Calculated properties

amorphous InGaZnO4 of low density (5.24 g/cm³), Ga atom (with a share of the trapped electrons; neighbours O at 1.87, 1.90 and 1.92 Å; nearest metal Zn at 2.51 Å; 1.81 Å from the defect) at an O vacancy (charge 0; the missing O was bonded to 1 In, 1 Ga and 1 Zn; nearest metals Zn at 1.6 Å, Ga at 1.8 Å, In at 2.5 Å, Zn at 2.6 Å and In at 3.1 Å); LAK ΔSCF on r2SCAN geometries (remark: not checked against measurements; a learned potential made the glass); gallium 2p core-level binding energy minus its mean value in the film without defects: -0.53 eV